optB88-vdW//rev-vdW-DF2 run on reaction Si3H8* → SiH3SiH2* + SiH3* on Si-terminated IrSi(011) (axes b < a < c) precovered with 8.9 Cl per nm², simulation cell of 1.57 nm² in the surface plane (remark: not checked against measurements) finished: reaction energy for separately adsorbed reactants and products = -1.59 eV